{"compound": "erniggliite (Tl2SnAs2S6)", "method": "DFT-HSE06", "complexity factor of the electrons in HSE06": 1, "electron mass in HSE06, in the lightest direction [mₑ]": 0.30, "electron mass in HSE06, in the heaviest direction [mₑ]": 0.59, "least vertical distance from the electrons' band to the next, near its edge, in HSE06 [eV]": 1.19, "assured complexity factor of the electrons in HSE06": 1, "assured density-of-states mass of the electrons in HSE06 [mₑ]": 0.37}
{"compound": "Ag1 La1 Pt1", "space_group": "Cmcm, #63", "method": "DFT-r2SCAN", "formation energy [eV/atom]": -0.81}